DFT results

r2SCAN with HSE06 band edges run on eulytite-type Bi4Ge3O12, vacant O site, at the defect's most favorable μ limit (remark: further charges may be stable) finished: formation energy (EF = Eg/2) = 1.11 eV
r²SCAN run on zinc-blende ZnTe, interstitial vanadium diffusion, +2 charge state, unpaired electrons: 3 (remark: The search reached its limit of time before it had tried every likely hop, so a lower path is likelier than usual; this method missed its lab check) finished: migration energy Em for 3D transport = 1.41 eV
r2SCAN+rVV10 run on GeAsSe (space group Pnna), self-trapped electron (remark: no self-trapped carrier was found) finished: polaron self-trapping energy = 0.00 eV
r2SCAN+U run on Co3Cr4P6O24 (space group P-1, No. 2), (001) surface plane, outermost layer O, subsurface Cr, O and P, from the bulk band edges finished: ionisation energy = 6.72 eV
r2SCAN+U run on Nd2CoS2O14Te2 (space group P-1, No. 2), (001) surface plane, outermost layer half a layer of Co, subsurface O finished: surface energy σ = 0.62 J m-2
r²SCAN run on Y3Ni4B4C3 (space group I4/mmm), (103) surface, ending in half a plane of Y over Y and Ni finished: electron work function = 2.68 eV
r2SCAN with HSE06 band edges run on KAsF6 (space group R-3m, No. 166), vacant F site finished: photoluminescence linewidth at 300 K for recombination of a valence-band hole with the defect in charge state 0 = 0.92 eV
r2SCAN+rVV10 run on AuYSrSe3 (space group Pnma, No. 62) finished: minimum Au–Se interatomic distance = 2.56 Å, minimum Y–Se interatomic distance = 2.90 Å, minimum Sr–Se interatomic distance = 3.10 Å
r2SCAN with HSE06 band edges run on cubic RuSe2, N dopant on a Se site (remark: further charges may be stable) finished: number of unpaired spins in charge state +3 = 0.00, number of unpaired spins in charge state +2 = 1, number of unpaired spins in charge state +1 = 0.00, number of unpaired spins in charge state -1 = 0.00
r2SCAN+U run on Ti0.875V0.125O2 (space group P4_2/mnm, No. 136), randomly mixed alloy (remark: The cell didn't keep the structure that is given, since the atoms of one kind of site moved 0.10 Å together, so its values are those of a distorted form) finished: mean absolute spin magnetic moment within V atomic spheres = 0.80 μ_B
r2SCAN+rVV10 with HSE06 band edges run on BiSr4I5 (space group C2/m, No. 12), H interstitial, at the defect's most favorable μ limit (remark: further charges may be stable) finished: formation energy (EF = Eg/2) = 1.17 eV
r2SCAN with HSE06 band edges run on rhombohedral BaTiO3 (space group R3m), Dy on Ba's site, in the growth that favours it most (remark: further charges may be stable) finished: E_f(q = +1, EF = E_VBM) = -2.91 eV
r2SCAN+rVV10 run on CuC2S2O6F6 (space group P-1, No. 2) finished: layer thickness between outermost atomic planes = 7.89 Å, bulk interlayer spacing = 10.24 Å, shortest distance between atoms in adjacent layers = 2.90 Å
r2SCAN+rVV10 run on tetragonal Rb2TeI6, (101) surface plane, outermost layer I, subsurface RbI finished: surface relaxation Δz of the outer I atoms (relative to the slab center, outward positive) = -0.06 Å
HSE run on Y2S3 (space group Pnma, No. 62), S self-interstitial finished: ε(2+/0) − Ev = 0.80 eV, Ec − ε(2+/0) = 0.66 eV
r2SCAN with HSE06 band edges run on SrGa12O19 (space group P63/mmc), Ga vacancy, site 2a at 0 0 0 (remark: further charges may be stable; By its imaginary polar vibration the perfect crystal would distort at 0 K, and these numbers are for the undistorted form) finished: emission bandwidth at 300 K for electron capture by a center of charge -2 = 0.65 eV
r2SCAN with HSE06 band edges run on Lu4Ba3O9 (space group R3, No. 146), vacant O site, 9b site (0.0, 0.54, 0.58) (remark: further charges may be stable) finished: zero-phonon line for hole capture in charge state +1 = 3.13 eV, reorganisation energy λ for hole capture by a centre of charge +1 = 1.02 eV, average phonon energy for hole capture in charge state +1 = 38 meV, lower bound to the Huang-Rhys S factor for hole capture at a centre in charge state +1 = 27.0, classical hole capture barrier from the configuration coordinate diagram (initial charge +1) = 1.10 eV, vertical emission energy for radiative hole capture by the +1 state = 2.11 eV
r²SCAN run on RhSrGeN (space group P4/nmm, No. 129), (001) surface plane, outermost layer SrN, subsurface Ge finished: electron work function = 2.21 eV
r2SCAN with HSE06 band edges run on Ga2SrO4 (space group P2_1/c, No. 14), Tb dopant on a Sr site, lattice site 4e (0.46, 0.74, 0.15), growth environment where the defect forms most readily finished: E_f(q = +1, EF = E_VBM) = -2.92 eV, E_f(q = 0, EF = E_VBM) = 1.96 eV
r2SCAN+rVV10 with HSE06 band edges run on tetradymite-type Bi2Te2Se (space group R-3m), Eu on Bi's site (remark: further charges may be stable) finished: number of unpaired spins in charge state 0 = 6, number of unpaired spins in charge state -1 = 7
r2SCAN with HSE06 band edges run on luzonite Ga3AlAs4 (space group P-43m) finished: p-type pinning level above the valence band edge = -0.59 eV, depth of the n-type pinning level below EC = -0.22 eV
r²SCAN run on D019 AlLa3, (10-10) surface plane, outermost layer 2 La, subsurface Al finished: direction-averaged surface stress (tensile positive) = 0.9 N/m
r2SCAN with HSE06 band edges run on RbLiHfS3 (space group Cmcm), Li on Rb's site finished: ZPL (e⁻ capture at q = +1) = 2.31 eV, lattice reorganization energy λ (e⁻ capture, initial q = +1) = 1.11 eV, mean phonon energy Eph for capture of an electron by the +1 charge state = 25 meV, lower bound on the Huang–Rhys factor S for electron capture in charge state +1 = 44.4, classical barrier for nonradiative electron capture in the +1 charge state = 0.32 eV, emission maximum assuming radiative electron capture by a center of charge +1 = 1.20 eV
r²SCAN run on Ba3B6O11F2 (space group P2_1, No. 4), (10-1) surface plane, outermost layer O, subsurface Ba, O and B and, on the other side, outermost layer 3 O, subsurface O finished: mean specific surface energy = 0.64 J m-2, filled surface-state position with respect to the VB maximum = 0.65 eV, directionally averaged mean tensile surface stress f = 0.3 N/m
r2SCAN+rVV10 with HSE06 band edges run on Li2In2SiSe6 (space group Cc), Li on In's site, site 4a at 0.34 0.07 0.01 (remark: further charges may be stable) finished: ε(-/2-) − Ev = 1.14 eV, Ec − ε(-/2-) = 1.32 eV
HSE run on Sr3Te2S (space group P-3m1, No. 164), (10-11) surface plane, outermost layer half a layer of S, subsurface Sr, from the bulk band edges finished: ionisation energy = 5.02 eV
r²SCAN run on Fe3N (space group C222_1, No. 20), (001) surface plane, outermost layer half a layer of N, subsurface 3 Fe finished: surface relaxation Δz of the outer N atoms (relative to the slab center, outward positive) = -0.17 Å
r2SCAN+rVV10 with HSE06 band edges run on GaZnLa3Se7 (space group P6_3, No. 173), Ga antisite on the Zn site, at the defect's most favorable μ limit finished: formation energy (EF = Eg/2) = 0.42 eV
HSE run on Mg3HgSe4 (space group Pmn21), interstitial Se finished: ε(2+/0) − Ev = 0.59 eV, Ec − ε(2+/0) = 1.98 eV
DD-RSH-CAM run on Zr2La2O7 pyrochlore, Zr self-interstitial finished: ε(4+/3+) − Ev = 4.70 eV, Ec − ε(4+/3+) = 2.03 eV, ε(3+/2+) − Ev = 4.76 eV, Ec − ε(3+/2+) = 1.97 eV, ε(2+/2-) − Ev = 5.39 eV, Ec − ε(2+/2-) = 1.33 eV
r²SCAN run on Co2Ho3Ge3 (space group Cmcm, No. 63), (010) surface plane, outermost layer 2 Ho, subsurface 2 Ge (remark: 4f moments left out) finished: on-site magnetic moment μ of the outermost Co atoms = 1.36 μ_B
r2SCAN with HSE06 band edges run on Mg2ZnN2 (space group I4/mmm), Cr on Mg's site (remark: further charges may be stable) finished: ε(3+/2+) − Ev = 0.26 eV, Ec − ε(3+/2+) = 1.07 eV